First-principles data

We ran r2SCAN on Ta on the Zn site in hexagonal ZnSe (6.25% Ta doping) and found that its cell spin magnetic moment is 2.926 Bohr magnetons and its highest spin moment of any atom is 1.527 Bohr magnetons. We ran r2SCAN+D4 on a neutral vacant Zn site (site 1 of 3) in Mg₂Zn₃S₄Se [Imm2] (supercell size: 30 atoms) and found that its cell spin magnetic moment is 2 Bohr magnetons and its highest spin moment of any atom is 0.313 Bohr magnetons. We ran r2SCAN+SOC on Re on the Mg site in alpha-Mg₂C₃ (12.5% Re doping) (remark: doubtful: the moment doesn't fit the electron count, so bands are partly filled on this k-mesh) and found that its cell spin magnetic moment is 0.772 Bohr magnetons, its highest spin moment of any atom is 0.426 Bohr magnetons and its maximum absolute local orbital moment is 0.005 Bohr magnetons. When Co substituting for Cr in LaCrO3 [R-3c] (1 in 8) is calculated with r2SCAN, the cell spin magnetic moment is 1 Bohr magnetons and the highest spin moment of any atom is 2.946 Bohr magnetons. We ran PBEsol on a neutral vacant In site in a sheet of InGa₃Se₄ (supercell size: 32 atoms) (remark: doubtful) and found that its cell spin magnetic moment is 0.498 Bohr magnetons and its highest spin moment of any atom is 0.076 Bohr magnetons. When a neutral vacant Ga site in AgGaSe₂O₈ [C2/m] (supercell size: 48 atoms) is calculated with r2SCAN+D3(BJ)-ATM, the cell spin magnetic moment is 3 Bohr magnetons and the highest spin moment of any atom is 0.421 Bohr magnetons. We ran PBEsol on a neutral vacant Ni site in Co₄Ni₃ [P6₃/m] (supercell size: 28 atoms) (remark: doubtful) and found that its cell spin magnetic moment is 33.44 Bohr magnetons. When Sb on the Se site (site 1 of 2) in Sn₃S₄Se₂ [P3m1] (1-in-14 replacement) is calculated with SCAN0, the cell spin magnetic moment is 1 Bohr magnetons and the highest spin moment of any atom is 0.225 Bohr magnetons.